crystal	space group	functional	remark	result
Hf-Pt compound Hf3Pt	Pm-3n, No. 223	r²SCAN	-	volume 19.3 Å3/atom
Ag-Au-Al compound Ag2AuAl	P4/mmm, No. 123	EAM (force field)	doubtful: it relaxed to a cell whose proportions differ from the given one's by over 8%	Hill shear modulus 30.84 GPa; Hill-averaged Young's modulus 85.08 GPa; elastic stiffness constant C11 182.7 GPa; elastic stiffness constant C12 81.01 GPa; elastic stiffness constant C13 102.9 GPa; elastic stiffness constant C33 128.9 GPa